Crystal  Space group  Theory  Calculated minimum direct band gap [eV]  Calculated SOC-corrected band gap [eV]
AlGaSb₂  P-4m2  HSE06 hybrid DFT  1.26  0.87